crystal & space group & functional & formation energy referenced to the I$\bar{4}$2m phases of Cu$_{2}$CdSnTe$_{4}$ and Cu$_{2}$CdSnS$_{4}$ [meV atom⁻¹] \\
\hline
Cu2CdSnTe2S2 & Fmm2 & PBEsol & 43.92 \\